Simulation summary

With DFT-PBEsol, we obtain for Sr4AlIn3Sn4 in P3m1 a formation energy of -0.5 eV per atom.
Calculations on Al6 Au1 La2 Pt1 in Cm, No. 8 with MACE-MPA-0 (machine-learned potential) yield a bulk elastic modulus of 87 GPa.